Mn2PdAuSb2 (#115); HSE (remark: doubtful: it includes the strain energy of another functional's geometry); formation energy from the elements: -0.49 eV atom⁻¹